Within DFT (r2SCAN), rhombohedral AgScS2 [R-3m] is found to have a field gradient Vzz (S) of 5.41 ×10²¹ V/m², a field gradient's asymmetry (S) of 0.00, a quadrupole coupling size (S) of 9.08 MHz and a highest NQR line (S) of 4.54 MHz. Within DFT (r2SCAN), monoclinic Ca2PtScO6 [P2_1/c] is found to have a field gradient Vzz (Ca) of -2.28 ×10²¹ V/m², a field gradient's asymmetry (Ca) of 0.06, a quadrupole coupling size (Ca) of 2.25 MHz, a highest NQR line (Ca) of 0.482 MHz, a field gradient Vzz (Sc) of -0.69 ×10²¹ V/m² and a field gradient's asymmetry (Sc) of 0.78. Within DFT (r2SCAN), hexagonal La3NiAl5 [P-62m] is found to have a field gradient Vzz (La) of -5.22 ×10²¹ V/m², a field gradient's asymmetry (La) of 0.38, a quadrupole coupling size (La) of 26.0 MHz, a highest NQR line (La) of 5.48 MHz, a field gradient Vzz (Ni) of 3.20 ×10²¹ V/m² and a field gradient's asymmetry (Ni) of 0.00. orthorhombic Pt5CuZn6 [Cmmm] was studied in DFT (r2SCAN), where its field gradient Vzz (Cu) equals 3.85 ×10²¹ V/m², its field gradient's asymmetry (Cu) equals 0.13, its quadrupole coupling size (Cu) equals 20.5 MHz and its highest NQR line (Cu) equals 10.3 MHz. tetragonal Sr5OS4 [I4] was studied in r2SCAN+rVV10, where its field gradient Vzz (O) equals -0.30 ×10²¹ V/m², its field gradient's asymmetry (O) equals 0.00, its quadrupole coupling size (O) equals 0.186 MHz, its highest NQR line (O) equals 0.056 MHz, its field gradient Vzz (S) equals -1.06 ×10²¹ V/m² and its field gradient's asymmetry (S) equals 0.28. Within DFT (r2SCAN), monoclinic La(OH)Se [P2_1/m] is found to have a field gradient Vzz (La) of 6.83 ×10²¹ V/m², a field gradient's asymmetry (La) of 0.31, a quadrupole coupling size (La) of 34.0 MHz, a highest NQR line (La) of 7.22 MHz, a field gradient Vzz (O) of 11.5 ×10²¹ V/m² and a field gradient's asymmetry (O) of 0.03. monoclinic VHCl4 [C2/c] was studied in r2SCAN+U+rVV10, where its field gradient Vzz (V) equals -8.99 ×10²¹ V/m², its field gradient's asymmetry (V) equals 0.04, its quadrupole coupling size (V) equals 11.3 MHz, its highest NQR line (V) equals 2.42 MHz, its field gradient Vzz (H) equals 0.53 ×10²¹ V/m² and its field gradient's asymmetry (H) equals 0.05. rhombohedral EuAl2O(BO3)2 [R32] was studied in DFT (r2SCAN), where its field gradient Vzz (Eu) equals -13.5 ×10²¹ V/m², its field gradient's asymmetry (Eu) equals 0.00, its quadrupole coupling size (Eu) equals 294 MHz, its highest NQR line (Eu) equals 88.1 MHz, its field gradient Vzz (Al) equals -3.03 ×10²¹ V/m² and its field gradient's asymmetry (Al) equals 0.00. tetragonal PuOF [P4/nmm] was studied in r2SCAN+U, where its field gradient Vzz (O) equals 0.93 ×10²¹ V/m², its field gradient's asymmetry (O) equals 0.28, its quadrupole coupling size (O) equals 0.578 MHz, its highest NQR line (O) equals 0.171 MHz, its field gradient Vzz (F) equals -0.50 ×10²¹ V/m² and its field gradient's asymmetry (F) equals 0.20. Within r2SCAN+rVV10, rhombohedral BaAgSeI [R-3m] is found to have a field gradient Vzz (Ag) of -0.53 ×10²¹ V/m², a field gradient's asymmetry (Ag) of 0.00, a field gradient Vzz (Ba) of -1.03 ×10²¹ V/m², a field gradient's asymmetry (Ba) of 0.00, a quadrupole coupling size (Ba) of 5.90 MHz and a highest NQR line (Ba) of 2.95 MHz. Within DFT (r2SCAN), trigonal NaCdGaF6 [P-31c] is found to have a field gradient Vzz (Ga) of 0.55 ×10²¹ V/m², a field gradient's asymmetry (Ga) of 0.00, a quadrupole coupling size (Ga) of 2.27 MHz, a highest NQR line (Ga) of 1.14 MHz, a field gradient Vzz (F) of 10.6 ×10²¹ V/m² and a field gradient's asymmetry (F) of 0.39. Fr2NaVF6 [C2/m] was studied in r2SCAN+U, where its field gradient Vzz (Na) equals -0.024 ×10²¹ V/m², its field gradient's asymmetry (Na) equals 0.47, its quadrupole coupling size (Na) equals 0.061 MHz and its highest NQR line (Na) equals 0.032 MHz. Within DFT (r2SCAN), hexagonal PrP3O9·3H2O [P-6] is found to have a field gradient Vzz (H) of 4.04 ×10²¹ V/m², a field gradient's asymmetry (H) of 0.13, a quadrupole coupling size (H) of 0.279 MHz, a highest NQR line (H) of 0.218 MHz, a field gradient Vzz (P) of -8.00 ×10²¹ V/m² and a field gradient's asymmetry (P) of 0.81. tetragonal Pd12ZnAl3 [P4/mmm] was studied in DFT (r2SCAN), where its field gradient Vzz (Zn) equals 0.47 ×10²¹ V/m², its field gradient's asymmetry (Zn) equals 0.00, its quadrupole coupling size (Zn) equals 1.40 MHz and its highest NQR line (Zn) equals 0.420 MHz. Within DFT (r2SCAN), monoclinic Zr2PdZn2 [C2/m] is found to have a field gradient Vzz (Pd) of 9.81 ×10²¹ V/m², a field gradient's asymmetry (Pd) of 0.12, a quadrupole coupling size (Pd) of 157 MHz and a highest NQR line (Pd) of 46.8 MHz. Y2MgIn [P4/mmm] was studied in DFT (r2SCAN), where its field gradient Vzz (Y) equals -0.13 ×10²¹ V/m², its field gradient's asymmetry (Y) equals 0.00, its field gradient Vzz (Mg) equals 1.06 ×10²¹ V/m², its field gradient's asymmetry (Mg) equals 0.00, its quadrupole coupling size (Mg) equals 5.12 MHz and its highest NQR line (Mg) equals 1.54 MHz. Within DFT (r2SCAN), orthorhombic VIrSi [Pnma] is found to have a field gradient Vzz (V) of 1.98 ×10²¹ V/m², a field gradient's asymmetry (V) of 0.77, a quadrupole coupling size (V) of 2.49 MHz, a highest NQR line (V) of 0.500 MHz, a field gradient Vzz (Si) of 2.58 ×10²¹ V/m² and a field gradient's asymmetry (Si) of 0.34. orthorhombic Ac3TaO7 [Cmcm] was studied in DFT (r2SCAN), where its field gradient Vzz (Ta) equals 19.3 ×10²¹ V/m², its field gradient's asymmetry (Ta) equals 0.12, its quadrupole coupling size (Ta) equals 1480 MHz and its highest NQR line (Ta) equals 317 MHz. orthorhombic TiFe14Ge [Cmmm] was studied in DFT (r2SCAN), where its field gradient Vzz (Ti) equals 3.82 ×10²¹ V/m², its field gradient's asymmetry (Ti) equals 0.29, its quadrupole coupling size (Ti) equals 22.8 MHz, its highest NQR line (Ti) equals 4.84 MHz, its field gradient Vzz (Ge) equals -3.48 ×10²¹ V/m² and its field gradient's asymmetry (Ge) equals 0.94. AuGaS2 [Pc] was studied in DFT (r2SCAN), where its field gradient Vzz (Ga) equals -6.32 ×10²¹ V/m², its field gradient's asymmetry (Ga) equals 0.58, its quadrupole coupling size (Ga) equals 26.1 MHz and its highest NQR line (Ga) equals 13.8 MHz. La8Ge3SbTe4 [R-3m] was studied in r2SCAN+rVV10, where its field gradient Vzz (Ge) equals 1.19 ×10²¹ V/m², its field gradient's asymmetry (Ge) equals 0.59, its quadrupole coupling size (Ge) equals 5.63 MHz, its highest NQR line (Ge) equals 0.911 MHz, its field gradient Vzz (Sb) equals 2.34 ×10²¹ V/m² and its field gradient's asymmetry (Sb) equals 0.00. Within DFT (r2SCAN), inverse spinel MgIn2O4 [Imma] is found to have a field gradient Vzz (Mg) of -0.135 ×10²¹ V/m², a field gradient's asymmetry (Mg) of 0.11, a quadrupole coupling size (Mg) of 0.652 MHz and a highest NQR line (Mg) of 0.195 MHz. Within DFT (r2SCAN), tetragonal PtAuZn2 [I4/mmm] is found to have a field gradient Vzz (Zn) of -2.28 ×10²¹ V/m², a field gradient's asymmetry (Zn) of 0.00, a quadrupole coupling size (Zn) of 6.73 MHz and a highest NQR line (Zn) of 2.02 MHz. Ti3Cu [P4/mmm] was studied in DFT (r2SCAN), where its field gradient Vzz (Cu) equals -2.83 ×10²¹ V/m², its field gradient's asymmetry (Cu) equals 0.00, its quadrupole coupling size (Cu) equals 15.1 MHz and its highest NQR line (Cu) equals 7.53 MHz.